First-principles data

## TiSb2S5 (space group C2/m)
r2SCAN+D4 results
bulk modulus: 22 GPa

## SrNa2N6 (space group Immm, no. 71)
r2SCAN results
bulk modulus: 39 GPa

## Ga2CdGeN4 (space group I-42m, no. 121)
r2SCAN+rVV10 results
bulk modulus: 184 GPa

## In3ScLiRbTe6 (space group R3m, no. 160)
r2SCAN results
bulk modulus: 37 GPa

## Cu2SrO4 (space group Ibam, no. 72)
r2SCAN+U results
bulk modulus: 54 GPa

## Be6As2Se3 (space group I-4m2, no. 119)
r2SCAN+rVV10 results
bulk modulus: 84 GPa

## BiAgCa2 (space group Fm-3m, no. 225)
r2SCAN+rVV10 results
bulk modulus: 42 GPa

## PtCoNaO4 (space group Imma, no. 74)
r2SCAN results
bulk modulus: 155 GPa